At the HSE level, a (001)-oriented surface of magnesium hydroxyfluoride [Pnma] (top layer H, then half a layer of F, O and 2 Mg, from the bulk band edges) shows an electron affinity χ of 0.84 eV.